DFT results

[r²SCAN] Sn3InO [Pm-3m], ε_biax = +1% in the (001) plane: lowest optical phonon at the zone centre (negative if imaginary) = -221.1 cm⁻¹
[PBEsol0+SOC] BaAsH [P21/m] (remark: without LO-TO splitting): highest zone-center phonon frequency = 1992 cm⁻¹
[r²SCAN] ordered Ti0.5Hf0.5Si [Pmc21]: density of states within about 0.2 eV of the Fermi level = 0.248 states/eV per atom
[GAM] ordered Mg0.6Zn0.4O [R-3m]: calculated band gap = 2.83 eV